First-principles data

Q: What does mBEEF give for a neutral P vacancy (site 1 of 6) in Ga3Al5P6As2 (Pm) (periodic cell with 32 atoms)?
A: The cell spin magnetic moment is 1 Bohr magnetons and the maximum local spin moment is 0.139 Bohr magnetons.

Q: What does HSE03 give for a neutral Mg vacancy (next to 10 Mg and 2 Y) in Mg14YMn (P-6m2) (periodic cell with 32 atoms) (remark: doubtful: the result may have an error that comes from the set-up or the analysis)?
A: The maximum local spin moment is 4.540 Bohr magnetons.

Q: What does r²SCAN+rVV10 give for a N substitutional on C in Sc2RuAgC (P4/mmm) (1 in every 6 substituted)?
A: The substitution energy is -2.00 eV.

Q: What does MACE-MPA-0 (machine-learned potential) give for Pd8AuSn2 (Immm) (remark: without LO-TO splitting)?
A: The ω_max(Γ) is 182 cm⁻¹.

Q: What does DFT-PBEsol give for a neutral Pt vacancy in MgPtNiAl (F-43m) (periodic cell with 32 atoms)?
A: The density of states within about 0.4 eV of the Fermi energy is 0.442 states/eV per atom.

Q: What does DFT-r2SCAN give for a neutral P vacancy (6-fold site) in WP2 (C2/m) (periodic cell with 36 atoms)?
A: The density of states within about 0.4 eV of the Fermi energy is 0.391 states/eV per atom.

Q: What does DFT (LDA) give for the (001) surface of NiSeS (P213) (8.5 Å film)?
A: The work function is 4.91 eV.

Task: estimate the DFT-r2SCAN result for Na4MoN2S2 (P-1) (remark: doubtful).
Answer: conduction-band effective mass 2.45 m_0

Q: What does r²SCAN+rVV10 give for TiAl3-type Pd3In (I4/mmm) (remark: doubtful: the average over energy may be far from the value at the Fermi level itself, and can even change the other way)?
A: The density of states within about 0.4 eV of the Fermi energy is 0.486 states/eV per atom.

Q: What does DFT (LDA) give for the MgZnTe2 (010) surface (Pna2_1) (8.9 Å thick) (remark: doubtful: it includes the strain energy of another functional's geometry)?
A: The γ_surf is 0.35 J m-2.

Q: What does DFT-r2SCAN give for MnCo4 (I4/m)?
A: The density of states within about 0.2 eV of the Fermi energy is 0.673 states/eV per atom, the spin polarization near EF is -57.74 % and the maximum local spin moment is 3.490 Bohr magnetons.

Q: What does HSEsol give for the (100) surface of Au3GeSb (P-1) (8.5 Å film) (remark: doubtful: it includes the strain energy of another functional's geometry)?
A: The γ_surf is 0.57 J m-2.